Simulation summary

r2SCAN+rVV10 predicts that the reaction MoF6 → MoF5* + F* (opening one of the surface's Si-O bonds) on amorphous SiO$_{2}$ with a methylated surface, used as a model of SiOCH, having 2.8 Si-CH$_{3}$ and 1.4 OH per square nanometer (1.45 nm² cell) (remark: this method missed its lab check on barriers; one patch of a glass that a learned potential made; the slab may have a lower form) has an activation barrier (from the adsorbed state) of 0.89 eV and a transition-state energy (relative to the separated reactants) of 0.36 eV.

ωB97M-V/SMD//B3LYP-D4 predicts that hydrolysis of the Ge–Te bond in the GeTe cluster model GeH$_{2}$(OH)-TeGeH$_{3}$ by H2O in aqueous solution (3 further explicit waters, in pure water, direct path with no adduct) (remark: this method missed its lab check) has a Gibbs energy barrier at 25 °C (largest rise from the reactants or any minimum reached first) of 67.7 kJ/mol and a log10 of the Eyring rate per bond in s⁻¹ (25 °C, in pure water) of 0.9.

r2SCAN+rVV10 predicts that the reaction Ru(chd)(CO)3 → Ru(chd)(CO)2* + CO (Ru(chd)(CO)3 = tricarbonyl(1,3-cyclohexadiene)ruthenium) at a full inhibitor layer of butanal (bound by butanal → C4H8O*; 0.9 per nm²) on amorphous Si$_{3}$N$_{4}$, surface groups: 4.3 NH$_{2}$/nm² + 4.3 NH/nm² (1.16 nm² cell) (remark: an unconfirmed saddle; one patch of a glass that a learned potential made; the slab has a lower form) has a reacting Ru-N distance at the transition state of 2.89 Å and a reacting Ru-C distance at the transition state of 2.45 Å.

HSE06 ΔSCF on r2SCAN+rVV10 geometries gives a Cl atom (bonded to Ga of the surface) of reacted Si2Cl6 (split into Cl5Si2 (on O and Zn) and Cl (on Ga)) on bare amorphous InGaZnO4 (coverage 0.86 per nm²) (remark: its lab check passed, but had no case like this; one small patch, and a learned potential made the glass; other products may be lower) a core-level Cl 2p3/2 binding energy (from the vacuum level of the adsorbate-free surface, calibrated to one measured line) of 204.72 eV.

DD-r2SCAN predicts that a vacancy of Hf in monoclinic HfO2 in P21/c (net spin 0 μB at charge -2 and 1 μB at charge -3, in a metastable form at charge -2) (remark: one charge is never the lowest (negative U)) has a mass-weighted displacement ΔQ between the charge states (-2/-3) of 6.43 amu^½ Å and a largest displacement of an atom between the charge states (-2/-3) of 0.96 Å.

r2SCAN meta-GGA gives P-substituted SiGe (F-43m, 3.12% P occupancy on the Ge site, 7.3×10²⁰ cm⁻³) (ordered alloy, periodic array of neutral dopants, at the undoped r2SCAN lattice) (remark: the same calculation in HSE06 missed its lab check) a change from spin-orbit coupling in the optical effective mass (undoped host with as many electrons in rigid bands) of 0.0 %.

r2SCAN+rVV10 gives a $\mathrm{Pt_{B}}$ center in h-BN in P6$_{3}$/mmc a distance from the Pt atom to its nearest neighbour, N (charge -2) of 2.14 Å, a displacement of the Pt atom from the lattice site (charge -2) of 1.42 Å, a distance from the Pt atom to its nearest neighbour, N (charge -3) of 2.04 Å and a displacement of the Pt atom from the lattice site (charge -3) of 1.07 Å.

dielectric-dependent range-separated hybrid r2SCAN predicts that free-standing monolayer PdS2 (pentagonal) (remark: such values missed their lab check) has a valence band maximum relative to the vacuum level of -6.53 eV.